Calculations on UCo2Ga2 (I4/mmm) with r²SCAN yield a magnetic moment per atom of 0.28 μB/atom. With PBE, we obtain for U2BC (Cmcm) a magnetic moment per atom of 0.00 μB/atom. Calculations on rhombohedral NaSiB3 (#166) with r²SCAN yield a magnetic moment per atom of 0.00 μB/atom. With HSE06, we obtain for orthorhombic Sr2Lu6O11 (#63) a magnetic moment per atom of 0.00 μB/atom. Calculations on Sr5Sm2O8 (P-3m1) with r²SCAN (remark: 4f moments left out) yield a magnetic moment per atom of 0.00 μB/atom. With PBE, we obtain for monoclinic NaFeCr2O8 (#12) a magnetic moment per atom of 0.00 μB/atom. With PBE, we obtain for Ni3Ti-type HfPd3 a magnetic moment per atom of 0.00 μB/atom. Calculations on monoclinic Li3V6O13 (#8) with r2SCAN+U (remark: the magnetic order is undecided) yield a magnetic moment per atom of 0.32 μB/atom. With r²SCAN, we obtain for rhombohedral La9Rh2Te8 (#166) a magnetic moment per atom of 0.00 μB/atom. Calculations on BaSn2Sb2 (R-3m) with r²SCAN yield a magnetic moment per atom of 0.00 μB/atom. Calculations on hexagonal potassium hexafluoroarsenate (KAsF6) (#186) with PBE yield a magnetic moment per atom of 0.00 μB/atom. Calculations on HfTa4C4N (I4/m) with r²SCAN yield a magnetic moment per atom of 0.00 μB/atom.